[harmonic transition-state theory on optB88-vdW//rev-vdW-DF2] reaction of adsorbed MoO2F2 with adsorbed B to give adsorbed MoO2F and adsorbed BF on Mo(110) pre-covered with 23.2 B atoms per nm², lateral cell area: 1.12 nm² (remark: the same calculation in rev-vdW-DF2 missed its lab check on clean surfaces' barriers; may be too fast, as any rise to the separated fragments isn't counted): log₁₀(k1/s⁻¹), forward step, per site with θ = 1 for each adsorbed reactant, T = 200 °C = 7.3, log₁₀(k1/s⁻¹), forward step, per site with θ = 1 for each adsorbed reactant, T = 300 °C = 8.2, log₁₀(k1/s⁻¹), forward step, per site with θ = 1 for each adsorbed reactant, T = 400 °C = 8.8
[harmonic transition-state theory on RPBE//rev-vdW-DF2] reaction Ru(EtCp)2* → Ru(cyclo[C(CH2CH2)CHCHCHCH])(EtCp)* + H* on Ru(10-11) (remark: the reactant is unbound in this method, so this means little): log10 kf(200 °C) in s⁻¹ = 2.0, log10 kf(300 °C) in s⁻¹ = 3.7, log10 kf(400 °C) in s⁻¹ = 5.0